Relaxed structures from a DFT study of these cases:
- the reaction Zr(CO)* + CO(g) → Zr(CO)2* at the added Zr atom (originally bonded to 6 F) on β-ZrF4(100) with one added ZrF4 unit
- the reaction Zr(CO)2* + 4 F* → ZrF4(CO)2(g) at the added Zr atom (originally bonded to 6 F) on β-ZrF4(100) with one added ZrF4 unit
- the reaction Zr* + 4 F* → ZrF4(g) at the added Zr atom (originally bonded to 6 F) on β-ZrF4(100) with one added ZrF4 unit
- the reaction Zr* + 4 F* + 2 CO(g) → ZrF4(CO)2(g) at the added Zr atom (originally bonded to 6 F) on β-ZrF4(100) with one added ZrF4 unit
- the etch reaction ZrF4(s) + 2 CO(g) → ZrF4(CO)2(g) of bulk ZrF4 (C2/c)
- the added Zr atom (originally bonded to 6 F) carrying 1 CO on β-ZrF4(100) with one added ZrF4 unit
- the added Zr atom (originally bonded to 6 F) carrying 2 CO on β-ZrF4(100) with one added ZrF4 unit

They can include metastable forms and reference structures, such as a clean host or a free molecule. Learned potentials proposed many of the starting structures, and made any amorphous part.

A slab (C2F132O2Zr33), relaxed in r2SCAN+rVV10 with the first 54 atoms held:
169
Lattice="12.5928 0 0 3.1541 12.1914 0 0 0 35" pbc="T T F"
F 8.293 0.229 6.013
F 3.203 1.425 6
F 3.574 6.325 6.014
F 11.076 7.521 6
F 10.513 4.226 6.604
F 6.764 6.041 6.618
F 5.794 10.322 6.604
F 14.638 12.137 6.617
F 1.495 4.386 6.896
F 9.369 10.482 6.896
F 5.878 0.895 7.079
F 13.751 6.991 7.079
F 4.005 3.724 7.285
F 11.879 9.819 7.285
Zr 4.113 1.719 7.613
Zr 2.83 5.574 7.57
Zr 11.987 7.815 7.613
Zr 10.704 11.67 7.57
F 10.845 2.102 8.087
F 6.126 8.197 8.088
F 8.74 5.354 8.188
F 4.021 11.45 8.188
F 11.486 5.972 8.32
F 6.767 12.068 8.32
F 4.787 5.819 8.4
F 12.66 11.915 8.4
Zr 11.532 0.152 8.48
Zr 10.416 4.125 8.471
Zr 6.812 6.248 8.48
Zr 5.697 10.221 8.471
F 7.436 0.999 9.049
F 2.662 2.151 9
F 2.717 7.094 9.049
F 10.536 8.247 9.001
F 0.376 1.393 9.327
F 5.309 2.244 9.284
F 8.855 3.015 9.265
F 12.305 3.808 9.312
F 6.688 4.335 9.289
F 8.249 7.488 9.327
F 13.182 8.34 9.285
F 4.135 9.111 9.265
F 7.586 9.904 9.312
F 14.561 10.431 9.289
F 2.225 4.56 9.396
F 10.1 10.656 9.396
F 10.72 0.757 10.428
Zr 7.088 2.545 10.386
Zr 1.327 2.974 10.4
F 10.132 5.055 10.414
F 6.001 6.853 10.428
Zr 2.369 8.641 10.386
Zr 9.201 9.069 10.4
F 5.413 11.15 10.414
F 14.07 7.052 11.434
F 9.707 7.296 11.447
F 11.006 9.425 11.432
F 6.194 0.981 11.46
F 1.842 1.195 11.456
F 8.641 1.628 11.483
F 3.099 3.362 11.49
F 5.614 3.498 11.544
F 8.034 4.032 11.467
F 3.926 7.741 11.51
F 3.319 10.142 11.476
F 8.665 10.739 11.534
F 12.289 2.456 11.565
F 13.413 4.633 11.567
F 7.552 8.555 11.555
F 13.513 9.582 11.563
Zr 9.383 5.386 12.332
F 7.489 6.173 12.321
Zr 4.671 11.487 12.35
F 12.229 0.099 12.356
Zr 10.609 1.469 12.362
F 10.301 3.485 12.365
Zr 5.892 7.559 12.37
F 5.582 9.594 12.413
F 5.084 5.702 12.811
F 11.391 5.682 12.769
F 6.675 11.806 12.773
F 13.003 11.784 12.762
F 10.59 11.324 12.978
Zr 12.158 9.929 13.126
F 4.627 1.793 13.196
Zr 4.302 3.806 13.169
F 2.682 5.18 13.215
Zr 13.391 5.997 13.183
F 12.455 7.894 13.164
Zr 8.694 12.087 13.171
F 9.375 6.745 13.934
F 2.217 7.439 13.857
F 10.481 9.02 13.924
F 1.494 0.614 13.992
F 9.287 1.797 13.963
F 2.611 2.8 13.971
F 6.275 3.625 14.023
F 8.666 4.34 14.017
F 4.637 7.946 14.046
F 7.13 7.909 14.04
F 8.365 10.185 14.021
F 6.91 1.202 14.074
F 11.799 1.853 14.085
F 13.051 4.046 14.062
F 13.998 9.759 14.141
F 3.886 10.406 14.07
F 4.866 0.207 15.146
Zr 0.974 2.309 15.131
Zr 7.851 2.754 15.144
F 4.187 4.438 15.124
F 12.812 6.301 15.117
Zr 8.886 8.394 15.101
Zr 3.062 8.798 15.116
F 11.896 10.884 15.053
F 10.657 7.615 15.955
F 9.637 3.152 16.12
F 3.535 6.928 16.086
F 0.208 0.684 16.242
F 2.65 1.422 16.22
F 1.928 3.807 16.234
F 14.043 8.203 16.23
F 7.318 9.18 16.225
F 9.707 9.987 16.236
F 8.273 0.968 16.261
F 6.082 2.304 16.264
F 7.473 4.338 16.433
F 8.258 6.878 16.365
F 15.064 10.419 16.418
F 12.174 3.08 16.503
F 4.655 9.183 16.479
Zr 4.535 1.192 17.05
Zr 3.357 5.11 17.043
F 12.144 9.4 17.046
Zr 11.179 11.204 16.984
F 5.419 5.501 17.113
Zr 12.388 7.255 17.163
F 6.844 11.468 17.242
F 14.069 5.92 17.336
F 6.275 0.035 17.423
F 11.481 5.436 17.358
F 4.057 3.177 17.475
F 13.098 11.77 17.617
Zr 6.115 9.689 17.899
Zr 15.166 11.81 17.894
Zr 10.712 3.483 17.985
Zr 7.308 5.799 17.956
F 6.2 7.628 18.025
F 4.505 11.198 18.059
F 9.168 4.878 18.221
F 11.775 1.511 18.471
F 10.705 7.784 18.454
F 9.34 2.301 18.609
F 8.045 9.597 18.714
F 13.188 7.719 18.83
F 10.67 10.462 18.776
F 4.377 1.08 18.925
F 3.501 5.382 18.898
F 8.333 7.085 19.185
F 6.657 4.797 19.408
F 14.88 10.929 19.534
F 11.592 3.95 19.589
F 5.588 9.559 19.715
Zr 9.595 8.725 19.938
C 11.988 9.099 20.772
F 9.513 10.223 21.123
F 9.963 7.407 21.261
O 12.93 9.319 21.335
C 7.474 8.482 21.422
O 6.728 8.33 22.243

A slab (C2F132O2Zr33), relaxed in r2SCAN+rVV10 with the first 54 atoms held:
169
Lattice="12.5928 0 0 3.1541 12.1914 0 0 0 35" pbc="T T F"
F 8.293 0.229 6.013
F 3.203 1.425 6
F 3.574 6.325 6.014
F 11.076 7.521 6
F 10.513 4.226 6.604
F 6.764 6.041 6.618
F 5.794 10.322 6.604
F 14.638 12.137 6.617
F 1.495 4.386 6.896
F 9.369 10.482 6.896
F 5.878 0.895 7.079
F 13.751 6.991 7.079
F 4.005 3.724 7.285
F 11.879 9.819 7.285
Zr 4.113 1.719 7.613
Zr 2.83 5.574 7.57
Zr 11.987 7.815 7.613
Zr 10.704 11.67 7.57
F 10.845 2.102 8.087
F 6.126 8.197 8.088
F 8.74 5.354 8.188
F 4.021 11.45 8.188
F 11.486 5.972 8.32
F 6.767 12.068 8.32
F 4.787 5.819 8.4
F 12.66 11.915 8.4
Zr 11.532 0.152 8.48
Zr 10.416 4.125 8.471
Zr 6.812 6.248 8.48
Zr 5.697 10.221 8.471
F 7.436 0.999 9.049
F 2.662 2.151 9
F 2.717 7.094 9.049
F 10.536 8.247 9.001
F 0.376 1.393 9.327
F 5.309 2.244 9.284
F 8.855 3.015 9.265
F 12.305 3.808 9.312
F 6.688 4.335 9.289
F 8.249 7.488 9.327
F 13.182 8.34 9.285
F 4.135 9.111 9.265
F 7.586 9.904 9.312
F 14.561 10.431 9.289
F 2.225 4.56 9.396
F 10.1 10.656 9.396
F 10.72 0.757 10.428
Zr 7.088 2.545 10.386
Zr 1.327 2.974 10.4
F 10.132 5.055 10.414
F 6.001 6.853 10.428
Zr 2.369 8.641 10.386
Zr 9.201 9.069 10.4
F 5.413 11.15 10.414
F 6.201 0.96 11.441
F 1.834 1.187 11.448
F 11.015 9.462 11.418
F 8.64 1.64 11.485
F 3.095 3.336 11.484
F 5.622 3.493 11.547
F 8.032 4.052 11.456
F 13.383 4.641 11.537
F 14.056 7.063 11.451
F 9.709 7.3 11.461
F 3.924 7.741 11.509
F 3.318 10.142 11.474
F 12.29 2.449 11.566
F 7.558 8.554 11.565
F 13.511 9.564 11.568
F 8.685 10.728 11.558
Zr 9.382 5.391 12.34
Zr 4.667 11.483 12.342
F 12.22 0.088 12.369
Zr 10.609 1.463 12.364
F 10.305 3.488 12.37
F 7.488 6.187 12.354
Zr 5.898 7.559 12.374
F 5.579 9.584 12.402
F 5.081 5.699 12.766
F 11.385 5.697 12.774
F 6.671 11.795 12.758
F 12.979 11.777 12.758
F 4.602 1.79 13.142
F 2.674 5.159 13.119
F 10.577 11.329 13.095
Zr 4.299 3.816 13.156
Zr 13.388 5.979 13.172
F 12.471 7.898 13.25
Zr 12.151 9.918 13.152
Zr 8.68 12.093 13.171
F 10.371 8.98 13.768
F 2.225 7.359 13.906
F 1.519 0.641 13.963
F 6.876 1.287 13.98
F 9.289 1.79 13.958
F 2.672 2.813 14.041
F 13.083 3.999 14.007
F 8.631 4.309 13.988
F 9.355 6.705 13.994
F 4.623 7.904 14.029
F 11.801 1.848 14.081
F 6.209 3.663 14.064
F 7.126 7.937 14.096
F 14.113 9.767 14.058
F 8.301 10.216 14.062
F 3.939 10.415 14.075
F 4.862 0.247 15.15
Zr 0.987 2.298 15.121
Zr 7.828 2.736 15.113
F 4.12 4.596 15.081
F 12.826 6.199 15.113
Zr 8.908 8.445 15.103
Zr 3.06 8.797 15.081
F 11.974 10.624 15.09
F 10.787 7.725 15.868
F 8.202 0.927 16.141
F 9.604 3.138 16.115
F 13.885 8.251 16.128
F 0.224 0.654 16.174
F 3.506 7.049 16.218
F 9.787 10.022 16.171
F 2.644 1.398 16.255
F 6.092 2.324 16.274
F 1.894 3.818 16.255
F 4.823 9.212 16.292
F 7.479 4.387 16.363
F 7.45 9.214 16.394
F 12.16 3.046 16.468
F 8.398 6.932 16.472
F 15.229 10.228 16.53
F 13.361 11.86 16.87
Zr 3.335 5.125 17.019
Zr 4.55 1.189 17.076
F 5.402 5.487 17.069
Zr 12.377 7.236 17.125
Zr 11.252 11.252 17.107
F 11.465 5.405 17.231
F 14.073 5.97 17.329
F 6.272 0.058 17.436
F 4.057 3.198 17.397
F 12.132 9.413 17.421
F 6.884 11.459 17.404
Zr 15.126 11.839 17.812
Zr 10.698 3.488 17.935
Zr 7.276 5.767 17.886
F 6.255 7.591 17.947
Zr 5.988 9.68 17.883
F 4.495 11.28 18.026
F 9.172 4.939 18.2
F 11.735 1.542 18.445
F 10.519 7.559 18.351
F 9.299 2.389 18.612
F 10.024 10.165 18.693
F 11.836 11.83 18.82
F 3.498 5.342 18.882
F 4.402 1.197 18.958
F 12.932 7.455 18.952
F 7.663 9.498 19.152
F 6.674 4.716 19.325
F 8.2 6.986 19.419
F 5.01 9.266 19.448
F 14.663 10.937 19.401
F 11.544 4.052 19.545
Zr 9.441 8.584 19.719
C 11.78 9.205 20.554
O 12.716 9.574 21.043
C 10.491 6.62 21.051
F 9.185 9.041 21.547
O 10.908 5.825 21.717

A slab (C2F132O2Zr33), relaxed in r2SCAN+rVV10 with the first 54 atoms held:
169
Lattice="12.5928 0 0 3.1541 12.1914 0 0 0 35" pbc="T T F"
F 8.293 0.229 6.013
F 3.203 1.425 6
F 3.574 6.325 6.014
F 11.076 7.521 6
F 10.513 4.226 6.604
F 6.764 6.041 6.618
F 5.794 10.322 6.604
F 14.638 12.137 6.617
F 1.495 4.386 6.896
F 9.369 10.482 6.896
F 5.878 0.895 7.079
F 13.751 6.991 7.079
F 4.005 3.724 7.285
F 11.879 9.819 7.285
Zr 4.113 1.719 7.613
Zr 2.83 5.574 7.57
Zr 11.987 7.815 7.613
Zr 10.704 11.67 7.57
F 10.845 2.102 8.087
F 6.126 8.197 8.088
F 8.74 5.354 8.188
F 4.021 11.45 8.188
F 11.486 5.972 8.32
F 6.767 12.068 8.32
F 4.787 5.819 8.4
F 12.66 11.915 8.4
Zr 11.532 0.152 8.48
Zr 10.416 4.125 8.471
Zr 6.812 6.248 8.48
Zr 5.697 10.221 8.471
F 7.436 0.999 9.049
F 2.662 2.151 9
F 2.717 7.094 9.049
F 10.536 8.247 9.001
F 0.376 1.393 9.327
F 5.309 2.244 9.284
F 8.855 3.015 9.265
F 12.305 3.808 9.312
F 6.688 4.335 9.289
F 8.249 7.488 9.327
F 13.182 8.34 9.285
F 4.135 9.111 9.265
F 7.586 9.904 9.312
F 14.561 10.431 9.289
F 2.225 4.56 9.396
F 10.1 10.656 9.396
F 10.72 0.757 10.428
Zr 7.088 2.545 10.386
Zr 1.327 2.974 10.4
F 10.132 5.055 10.414
F 6.001 6.853 10.428
Zr 2.369 8.641 10.386
Zr 9.201 9.069 10.4
F 5.413 11.15 10.414
F 6.203 0.962 11.449
F 1.821 1.184 11.449
F 11.002 9.469 11.43
F 8.641 1.644 11.483
F 3.099 3.318 11.478
F 5.62 3.489 11.547
F 8.029 4.056 11.458
F 13.382 4.636 11.546
F 14.079 7.063 11.462
F 9.709 7.3 11.459
F 3.93 7.745 11.51
F 13.5 9.577 11.539
F 3.315 10.143 11.478
F 8.69 10.743 11.54
F 12.285 2.449 11.562
F 7.562 8.557 11.573
Zr 9.384 5.394 12.343
Zr 4.665 11.482 12.346
F 12.213 0.086 12.384
Zr 10.609 1.466 12.361
F 10.303 3.491 12.374
F 7.493 6.194 12.362
Zr 5.897 7.559 12.374
F 5.581 9.584 12.404
F 6.668 11.806 12.746
F 12.965 11.78 12.739
F 5.084 5.698 12.764
F 11.388 5.702 12.757
F 2.676 5.152 13.09
Zr 12.168 9.915 13.146
F 10.565 11.298 13.149
F 4.603 1.788 13.166
Zr 4.297 3.813 13.152
Zr 13.387 5.978 13.183
F 12.503 7.901 13.207
Zr 8.677 12.083 13.172
F 10.424 8.937 13.8
F 1.516 0.644 13.965
F 6.879 1.287 13.963
F 9.296 1.786 13.957
F 2.661 2.817 14.04
F 8.634 4.314 13.996
F 9.37 6.717 13.997
F 2.227 7.3 13.975
F 4.609 7.9 14.026
F 14.167 9.733 13.997
F 8.246 10.158 13.974
F 11.809 1.874 14.072
F 6.207 3.67 14.062
F 13.093 4.036 14.051
F 7.1 7.921 14.12
F 3.961 10.419 14.086
Zr 0.985 2.295 15.129
Zr 7.826 2.732 15.106
F 4.108 4.612 15.073
F 12.705 6.265 15.098
Zr 8.892 8.464 15.088
Zr 3.069 8.797 15.091
F 12.101 10.617 15.082
F 4.863 0.201 15.152
F 9.796 10.223 15.893
F 8.192 0.905 16.121
F 9.59 3.116 16.126
F 10.659 7.799 16.057
F 13.881 8.264 16.108
F 0.2 0.656 16.169
F 6.074 2.296 16.238
F 2.644 1.368 16.25
F 1.912 3.775 16.281
F 3.525 7.079 16.268
F 4.859 9.244 16.278
F 7.452 4.348 16.38
F 8.322 6.894 16.402
F 12.152 3.061 16.465
F 7.551 9.23 16.488
F 15.225 10.249 16.525
Zr 3.338 5.122 17.016
F 13.315 11.87 17.017
Zr 4.545 1.178 17.074
F 5.396 5.49 17.075
Zr 12.391 7.249 17.142
Zr 11.219 11.228 17.056
F 14.059 5.943 17.238
F 11.461 5.429 17.26
F 4.075 3.191 17.393
F 12.13 9.41 17.392
F 6.896 11.445 17.435
F 6.265 0.082 17.473
Zr 15.142 11.845 17.835
Zr 10.706 3.492 17.95
Zr 7.278 5.765 17.876
F 6.249 7.6 17.948
Zr 5.981 9.672 17.904
F 4.512 11.293 18.03
F 9.158 4.91 18.182
F 9.877 9.961 18.29
F 11.791 1.549 18.451
F 9.342 2.34 18.624
F 10.652 7.477 18.639
F 3.458 5.33 18.88
F 13.144 7.562 18.866
F 11.618 11.671 18.882
F 4.389 1.187 18.965
F 6.665 4.754 19.34
F 8.245 7.023 19.329
F 7.578 9.518 19.305
F 4.926 9.248 19.415
F 14.695 10.977 19.447
F 11.571 4.03 19.547
Zr 9.429 8.633 19.711
C 11.774 9.305 20.486
C 9.399 11.024 20.763
O 12.724 9.569 21.012
O 9.355 12.068 21.161
F 9.476 8.256 21.574

A slab (C2F132O2Zr33), relaxed in r2SCAN+rVV10 with the first 54 atoms held:
169
Lattice="12.5928 0 0 3.1541 12.1914 0 0 0 35" pbc="T T F"
F 8.293 0.229 6.013
F 3.203 1.425 6
F 3.574 6.325 6.014
F 11.076 7.521 6
F 10.513 4.226 6.604
F 6.764 6.041 6.618
F 5.794 10.322 6.604
F 14.638 12.137 6.617
F 1.495 4.386 6.896
F 9.369 10.482 6.896
F 5.878 0.895 7.079
F 13.751 6.991 7.079
F 4.005 3.724 7.285
F 11.879 9.819 7.285
Zr 4.113 1.719 7.613
Zr 2.83 5.574 7.57
Zr 11.987 7.815 7.613
Zr 10.704 11.67 7.57
F 10.845 2.102 8.087
F 6.126 8.197 8.088
F 8.74 5.354 8.188
F 4.021 11.45 8.188
F 11.486 5.972 8.32
F 6.767 12.068 8.32
F 4.787 5.819 8.4
F 12.66 11.915 8.4
Zr 11.532 0.152 8.48
Zr 10.416 4.125 8.471
Zr 6.812 6.248 8.48
Zr 5.697 10.221 8.471
F 7.436 0.999 9.049
F 2.662 2.151 9
F 2.717 7.094 9.049
F 10.536 8.247 9.001
F 0.376 1.393 9.327
F 5.309 2.244 9.284
F 8.855 3.015 9.265
F 12.305 3.808 9.312
F 6.688 4.335 9.289
F 8.249 7.488 9.327
F 13.182 8.34 9.285
F 4.135 9.111 9.265
F 7.586 9.904 9.312
F 14.561 10.431 9.289
F 2.225 4.56 9.396
F 10.1 10.656 9.396
F 10.72 0.757 10.428
Zr 7.088 2.545 10.386
Zr 1.327 2.974 10.4
F 10.132 5.055 10.414
F 6.001 6.853 10.428
Zr 2.369 8.641 10.386
Zr 9.201 9.069 10.4
F 5.413 11.15 10.414
F 6.202 0.962 11.448
F 1.82 1.184 11.448
F 11.001 9.47 11.431
F 8.641 1.645 11.483
F 3.099 3.317 11.478
F 5.62 3.488 11.547
F 8.03 4.056 11.458
F 13.381 4.635 11.546
F 14.079 7.062 11.461
F 9.71 7.301 11.458
F 3.929 7.746 11.509
F 13.5 9.577 11.538
F 3.314 10.144 11.478
F 8.69 10.743 11.539
F 12.284 2.449 11.561
F 7.561 8.557 11.573
Zr 9.384 5.394 12.342
Zr 4.665 11.482 12.346
F 12.212 0.086 12.386
Zr 10.609 1.466 12.362
F 10.303 3.492 12.374
F 7.494 6.194 12.36
Zr 5.897 7.56 12.374
F 5.58 9.584 12.404
F 6.667 11.806 12.745
F 12.964 11.78 12.737
F 5.085 5.699 12.762
F 11.388 5.702 12.756
F 2.677 5.152 13.086
Zr 12.169 9.914 13.145
F 4.602 1.788 13.166
Zr 4.296 3.814 13.151
Zr 13.387 5.979 13.183
F 12.504 7.901 13.203
F 10.564 11.297 13.15
Zr 8.677 12.083 13.171
F 10.428 8.936 13.804
F 1.517 0.645 13.965
F 6.88 1.288 13.96
F 9.297 1.786 13.957
F 2.662 2.819 14.04
F 8.633 4.315 13.995
F 9.369 6.719 13.996
F 2.227 7.297 13.978
F 4.607 7.901 14.025
F 14.168 9.732 13.994
F 8.246 10.155 13.971
F 11.811 1.877 14.071
F 6.206 3.671 14.061
F 13.095 4.04 14.054
F 7.098 7.92 14.119
F 3.961 10.421 14.086
Zr 0.986 2.295 15.129
Zr 7.826 2.732 15.105
F 4.106 4.616 15.071
F 12.7 6.27 15.098
Zr 8.892 8.465 15.088
Zr 3.07 8.797 15.092
F 12.103 10.618 15.081
F 4.864 0.198 15.151
F 9.797 10.225 15.89
F 8.192 0.907 16.12
F 9.591 3.119 16.123
F 10.652 7.799 16.064
F 13.882 8.266 16.107
F 0.202 0.657 16.17
F 2.646 1.367 16.25
F 6.072 2.294 16.233
F 1.913 3.772 16.283
F 3.526 7.081 16.271
F 4.86 9.245 16.277
F 7.449 4.343 16.382
F 8.315 6.892 16.396
F 12.153 3.062 16.465
F 7.553 9.231 16.489
F 15.225 10.25 16.524
Zr 3.338 5.122 17.015
F 13.315 11.871 17.014
Zr 4.546 1.178 17.073
F 5.396 5.491 17.074
Zr 12.391 7.251 17.141
Zr 11.219 11.229 17.054
F 14.059 5.942 17.232
F 11.463 5.429 17.263
F 4.077 3.192 17.392
F 12.13 9.411 17.391
F 6.896 11.446 17.439
F 6.266 0.082 17.471
Zr 15.142 11.846 17.834
Zr 10.705 3.492 17.948
Zr 7.278 5.766 17.874
F 6.247 7.601 17.948
Zr 5.981 9.672 17.906
F 4.512 11.292 18.03
F 9.157 4.912 18.179
F 9.879 9.962 18.288
F 11.79 1.549 18.45
F 9.339 2.34 18.618
F 10.66 7.478 18.646
F 3.456 5.33 18.879
F 13.154 7.563 18.861
F 11.619 11.674 18.879
F 4.397 1.191 18.964
F 6.665 4.764 19.344
F 8.248 7.027 19.321
F 7.579 9.519 19.304
F 4.928 9.249 19.419
F 14.693 10.982 19.448
F 11.563 4.027 19.549
Zr 9.43 8.635 19.71
C 11.773 9.308 20.486
C 9.4 11.023 20.768
O 12.725 9.574 21.007
O 9.351 12.063 21.175
F 9.468 8.259 21.573
